Simulation summary

When outward diffusion of S at the Si-terminated CoSi2(111) surface (2.0 S atoms/nm², from its most stable site 2.58 to 5.16 Å deep to that up to 2.58 Å deep) is calculated with rev-vdW-DF2 (remark: not checked against measurements; the thin clean slab is slightly more stable with its upper planes slid; metastable, as a structure with a displaced host atom lies over 1 eV lower; the saddle leads to a state with a displaced host atom; not the effective barrier, as the route passes a lower minimum that would trap the atom), the energy of the saddle point relative to the starting site (without zero-point energy) is 0.24 eV.